Computed values

[ωB97X-D3(BJ)] gaseous TaEtCl4⁻, doublet, anion of: tetrachloro(ethyl)tantalum: largest chlorine–tantalum–chlorine bond angle = 177 °